{"compound": "2×1-reconstructed Si(100) with each dimer atom terminated by one H", "system": "reaction Si-H* + Ti(NMe2)4 → Si-Ti(NMe2)3* + HNMe2 (ligand exchange on a hydrogen-ended surface), 1.18 nm² supercell", "method": "rev-vdW-DF2//r2SCAN+rVV10", "remark": "not checked against measurements", "reactant adsorption energy (negative if bound) [eV]": -0.61, "reaction energy from separated reactants to separated products [eV]": -0.08, "reaction energy to the adsorbed product state, referenced to the separated reactants, before desorption [eV]": -0.25, "energy needed to release the adsorbed product into the gas phase [eV]": 0.17}
{"compound": "a-SiO₂ with 4.1 OH/nm²", "system": "etch step (*O)3SiF + HF(g) → (*O)2SiF2 + *OH (HF breaking the Si-O back bond), 1.45 nm² cell, Si site starting with one 1.59 Å bond to F and 1.60, 1.63 and 1.63 Å bonds to O", "method": "rev-vdW-DF2//r2SCAN+rVV10", "remark": "not checked against measurements; one patch of a glass that a learned potential made; one site of one small amorphous model; the reference surface relaxed to a lower form; the surface is metastable, as it has a lower form", "reactant adsorption energy before reaction (negative means binding) [eV]": -0.56, "reaction energy from the separated reactants to the product [eV]": -1.02, "energy of reaction at the most stable site found, referenced to the separated reactants [eV]": -1.53}